DFT (PBEsol) predicts that Mg₂LaAs₂ (P3̄m1) has a softest optical mode frequency at q = 0 (negative if unstable) of 118.9 1/cm, a phonon resistivity ρph perpendicular to c at T = 300 K of 28.71 micro-ohm cm, a phonon-limited resistivity along the c axis at 300 K of 399.0 micro-ohm cm, an electron-phonon interaction constant lambda of 0.331 and a 300 K electron mean free path of 5.704 nm.

DFT (PBEsol) gives Co2NiAl3 (C2/m) (-4.5% biaxial strain in the (001) plane) a softest optical mode frequency at q = 0 (negative if unstable) of 184.8 1/cm.